DFT results

We ran r2SCAN+rVV10 on a (110)-oriented Co1 Mn4 Ti5 surface [P4/mmm] (8.3 Å thick) (remark: doubtful) and found that its net moment is 0.67 μB per atom. When a (110)-cut slab of Ti2 Zn1 Zr3 (ca. 9 Å thick, outermost titanium exchanged for hafnium) is calculated with HSE12s, the net moment is 0.18 μB per atom. When Co1 Hf8 Rh1 Ru2 [I4/mmm] is calculated with rVV10, the net moment is 0.05 μB per atom. When a (001)-oriented Fe1 Ni2 surface [Cmcm] (3.5 Å thick) is calculated with PBEsol, the net moment is 1.41 μB per atom. We ran HSE06 on a (001) film of Ti3Zn2O (about 8 Å thick (on the ordered crystal's own axes), with Cr for the outermost Ti) and found that its net moment is 0.44 μB per atom. When Mn2GeBr6 [C2/m] is calculated with HISS, the net moment is 1.11 μB per atom. We ran HSE06 on Ag2 Ba1 Fe1 O8 V2 [P-3m1] and found that its net moment is 0.29 μB per atom. We ran PBEsol on a (11-20)-oriented Ba1 F6 Os1 surface [R-3m] (7.5 Å thick) and found that its net moment is 0.25 μB per atom. We ran r2SCAN on the (110) surface of GdAu2In [Fm-3m] (4.9 Å film) and found that its net moment is 1.82 μB per atom. When F6 Na1 Rb2 Ru1 [Fm-3m] is calculated with BEEF-vdW, the net moment is 0.10 μB per atom. When the (001) facet of manganese fluorotitanate (MnTiF6) [Fm-3m] (15.8 Å thick) is calculated with HSE06, the net moment is 0.62 μB per atom. When the (100) surface of VNbO4 [Cmm2] (9.9 Å film) is calculated with r2SCAN (remark: doubtful: the cell isn't fully relaxed), the net moment is 0.33 μB per atom. When Co9 Fe2 In1 N3 [P-3m1] is calculated with r2SCAN, the net moment is 1.30 μB per atom. We ran rev-vdW-DF2 on CuSn3O4 [I4mm] and found that its net moment is 0.05 μB per atom. We ran r2SCAN on a (10-10)-cut slab of Fe1 Hf2 Mn3 (film thickness ~12 Å, plane indexed on the ordered lattice) (remark: doubtful) and found that its net moment is 0.67 μB per atom. When Au3 Cr2 Fe1 Hf3 Si6 [F222] is calculated with PBEsol, the net moment is 0.29 μB per atom. When Fe1 Ni5 [P4/mmm] is calculated with LDA, the net moment is 0.96 μB per atom. We ran r2SCAN on a (110)-oriented Al4 Cr1 Ru5 surface [P4/mmm] (6.3 Å thick) (remark: doubtful) and found that its net moment is 0.11 μB per atom. When As4 Co4 Fe2 Mn1 Ta1 [Pm] is calculated with PBEsol+SOC, the net moment is 0.77 μB per atom. We ran HSE12s on the (001) surface of Y2FeC2 [C2/m] (11.3 Å film) and found that its net moment is 0.35 μB per atom. We ran r2SCAN on Rh3NiAl2 [P4/mmm] and found that its net moment is 0.33 μB per atom. We ran r2SCAN on a (110)-oriented Co5 Cu1 Ga4 surface [P4/mmm] (8.0 Å thick) and found that its net moment is 0.69 μB per atom. We ran PBEsol on Ag1 Fe5 Ni1 Pt3 [Pmm2] and found that its net moment is 1.57 μB per atom. When a (001)-oriented Br4 Fe1 Tl1 surface [Pnna] (15.2 Å thick) is calculated with PBEsol (remark: not the ground state), the net moment is 0.83 μB per atom. We ran PBEsol on Co4 Ni1 Pd8 Pt3 [R3m] and found that its net moment is 0.74 μB per atom. We ran r2SCAN on Ru2 Si4 Ti3 V1 [Amm2] and found that its net moment is 0.11 μB per atom. We ran r2SCAN on a (100)-oriented La2 Mn2 O3 Se2 surface [I4/mmm] (4.0 Å thick) (remark: not the ground state) and found that its net moment is 1.11 μB per atom. When HfFe2Ni3 [Imm2] is calculated with r2SCAN, the net moment is 1.05 μB per atom. We ran r2SCAN on a (100)-oriented Ga3 Mn1 surface [P42/mnm] (15.4 Å thick) (remark: doubtful) and found that its net moment is 0.46 μB per atom. When O12 Ru2 Y5 [C2/m] is calculated with HSE06, the net moment is 0.26 μB per atom. We ran SCAN on MnRu2As [Fm-3m] and found that its net moment is 0.99 μB per atom. We ran SOGGA on Fe1 Ir12 Mn3 [Im-3m] and found that its net moment is 0.51 μB per atom.